Simulation summary

K₂WO₄ (C2/m, no. 12) | r2SCAN meta-GGA | mass density: 4.24 g cm⁻³ | ΔE vs. competing phases: -105 meV/atom | atomisation energy per atom: 5.38 eV/atom [lab value: density 4.208 g/cm³ (monoclinic)]
Fe31Si (Fm-3m) | r2SCAN meta-GGA | mass density: 7.84 g cm⁻³ | ΔE vs. competing phases: 0 meV/atom | atomisation energy per atom: 4.70 eV/atom | DOS at E_F: 0.65 per eV per atom